Simulation summary

Calculations on tetragonal (P42/nmc) ZrO2 with Si on 3.12% of the cation sites and Ce on 3.12% of the cation sites (stress-free, one quasi-random Zr30SiCeO64 cell) with GGA-PBEsol (remark: not checked against measurements) yield a theoretical VBM–CBM gap (counting any defect levels) of 2.36 eV.
With HSE06 on r2SCAN+rVV10 geometries, we obtain for zb-GaN:Zn,Sn with Zn on 4.17% and Sn on 4.17% of cation sites (stress-free, one quasi-random Ga44Zn2Sn2N48 cell) (remark: this method missed its lab check) a theoretical VBM–CBM gap (counting any defect levels) of 2.27 eV.
Calculations on wurtzite ZnO alloyed with Li and Y at 8.33% and 8.33% of the cation sites, respectively (stress-free, one quasi-random Zn40Li4Y4O48 cell) with HSE06 on r2SCAN+rVV10 geometries (remark: this method missed its lab check) yield a theoretical VBM–CBM gap (counting any defect levels) of 2.74 eV.
Calculations on S-doped monoclinic HfO$_2$ (P21/c) with S on 1.56% of anion sites (stress-free, Hf32O63S cell) with LDA (remark: not checked against measurements) yield a theoretical VBM–CBM gap (counting any defect levels) of 3.20 eV.
Calculations on wurtzite Al$_{0.75}$Sc$_{0.25}$N alloyed with Ca and Si at 2.08% and 2.08% of the cation sites, respectively (stress-free, one quasi-random Al34Sc12SiCaN48 cell, lowest unconstrained path found for polarization reversal in 48 formula units) with HSE06 on r2SCAN+rVV10 geometries yield a theoretical VBM–CBM gap (at the transition state) of 4.43 eV.
Calculations on Mg/Sb co-substituted anatase TiO$_2$ with 4 Mg and 8 Sb on the Ti sublattice per 12 f.u. (lowest arrangement found, stress-free, space group Cm) with DD-PBE0 on r2SCAN+rVV10 geometries (remark: not checked against measurements) yield a theoretical VBM–CBM gap of 3.60 eV.
Calculations on polar orthorhombic (Pca21) HfO$_2$ with Nd on 6.25% of the cation sites and compensating vacancies on 1.56% of the O sites ((001) film at 0% biaxial strain, one quasi-random Hf30Nd2O63 cell, uniform polarization reversal through the tetragonal structure) with HSE06 on r2SCAN+rVV10 geometries (remark: the tetragonal structure is distorted; 4f levels left out) yield a theoretical VBM–CBM gap (at the transition state) of 5.23 eV.
With r²SCAN, we obtain for GaN:Ca,Nb (33.3 and 16.7 cat%, respectively), layered hexagonal structure with the layers fixed flat (stress-free, one quasi-random Ga24Ca16Nb8N48 cell) (remark: the same calculation in HSE06 missed its lab check) a theoretical VBM–CBM gap (counting any defect levels) of 1.76 eV.